{"compound": "baddeleyite-type hafnium oxide", "system": "zirconium substituting for hafnium next to scandium substituting for hafnium, charge +1, spin 1, about C1 symmetry, nucleus: O with 3 Hf at 2.04 to 2.21 Å, 2.63 Å from the atom with the most spin", "method": "r²SCAN on HSE06 geometries", "eQV_zz/h at the ¹⁷O nucleus [MHz]": -1.82, "spin density integrated over the atom's Voronoi cell [electrons]": 0.101}
{"compound": "monoclinic zirconia", "system": "gallium substituting for zirconium, charge 0, spin 1/2, about C1 symmetry, nucleus: O with 3 Zr at 2.05 to 2.20 Å, 2.73 Å from the atom with the most spin", "method": "DD-PBE0 on HSE06 geometries", "remark": "a lower, rearranged state exists; the sign means little, as η is near 1", "eQV_zz/h at the ¹⁷O nucleus [MHz]": -1.23}
{"compound": "α-alumina", "system": "platinum substituting for aluminum, charge +2, spin 1/2, about C1 symmetry, nucleus: O with 3 Al at 1.87 to 2.02 Å and 1 Pt at 1.96 Å, 1.96 Å from the atom with the most spin, mean of 2 alike", "method": "r²SCAN on HSE06 geometries", "eQV_zz/h at the ¹⁷O nucleus [MHz]": -6.77, "spin density integrated over the atom's Voronoi cell [electrons]": 0.048}
{"compound": "zircon (ZrSiO4)", "system": "nitrogen substituting for oxygen, charge +3, spin 1, about C1 symmetry, nucleus: O with 1 Si at 1.63 Å and 2 Zr at 2.12 to 2.35 Å, 2.7 Å from the atom with the most spin", "method": "r²SCAN on HSE06 geometries", "remark": "this charge is never the stable one; a lower, rearranged state exists", "eQV_zz/h at the ¹⁷O nucleus [MHz]": -2.76, "spin density integrated over the atom's Voronoi cell [electrons]": 0.027}
{"compound": "hafnium silicate", "space_group": "I41/amd", "system": "hydrogen interstitial next to yttrium substituting for hafnium, charge +1, spin 1/2, about C1 symmetry, nucleus: O with 1 Si at 1.66 Å and 2 Hf at 2.20 to 2.26 Å, 2.43 Å from the atom with the most spin", "method": "r²SCAN on HSE06 geometries", "eQV_zz/h at the ¹⁷O nucleus [MHz]": 3.25, "spin density integrated over the atom's Voronoi cell [electrons]": 0.261}
{"compound": "HfZrO4", "space_group": "Pc", "system": "Pt on Hf's site, polar orthorhombic phase, Hf and Zr in alternate (001) planes, charge -3, spin 1/2, about C1 symmetry, nucleus: O with 1 Hf at 1.99 Å, 1 Zr at 2.07 Å and 1 Pt at 2.26 Å, 2.26 Å from the atom with the most spin", "method": "r²SCAN on HSE06 geometries", "remark": "this charge is never the stable one", "eQV_zz/h at the ¹⁷O nucleus [MHz]": -3.61, "spin density integrated over the atom's Voronoi cell [electrons]": 0.143}
{"compound": "alpha-quartz silica", "space_group": "P3221", "system": "lead substituting for silicon, charge -1, spin 1/2, about C1 symmetry, nucleus: O with 1 Si at 1.57 Å and 1 Pb at 2.11 Å, 2.11 Å from the atom with the most spin", "method": "r²SCAN on HSE06 geometries", "eQV_zz/h at the ¹⁷O nucleus [MHz]": -4.33, "spin density integrated over the atom's Voronoi cell [electrons]": 0.061}
{"compound": "bixbyite indium oxide", "system": "fluorine substituting for oxygen next to carbon substituting for oxygen, charge 0, spin 1/2, about C1 symmetry, nucleus: O with 4 In at 2.13 to 2.22 Å, 3.42 Å from the atom with the most spin", "method": "r²SCAN on HSE06 geometries", "remark": "this charge is never the stable one", "eQV_zz/h at the ¹⁷O nucleus [MHz]": 1.34, "spin density integrated over the atom's Voronoi cell [electrons]": 0.032}
{"compound": "magnesium oxide", "system": "fluorine substituting for oxygen next to boron substituting for magnesium, charge +1, spin 1/2, about Cs symmetry, nucleus: O with 6 Mg at 2.04 to 2.13 Å, 4.19 Å from the atom with the most spin, mean of 2 alike", "method": "r²SCAN on HSE06 geometries", "eQV_zz/h at the ¹⁷O nucleus [MHz]": -0.22, "spin density integrated over the atom's Voronoi cell [electrons]": 0.003}
{"compound": "rutile (titanium dioxide)", "system": "iridium substituting for titanium, charge +1, spin 1, about D2h symmetry, nucleus: O with 3 Ti at 1.88 to 1.99 Å, 5.39 Å from the atom with the most spin, mean of 4 alike", "method": "PBEsol on HSE06 geometries", "remark": "the sign means little, as η is near 1", "eQV_zz/h at the ¹⁷O nucleus [MHz]": 1.09}